Simulation summary

Si DB (back bonds: 2 Ge, 1 O) near the HfO2/SiO2/Si0.75Ge0.25(001) interface (Si0.75Ge0.25 pseudomorphic to Si), 0.4 Å into the Si0.75Ge0.25 from interface 4, the lower (001) face of Si0.75Ge0.25 against SiO2, total charge 0, reaction: Si-H + H2S → Si-SH + H2 by DFT-HSE06 (remark: one path at one site in one model; not checked against measurements) → energy of the initial state relative to the neutral passivated site alone and H2S in the gas -0.22 eV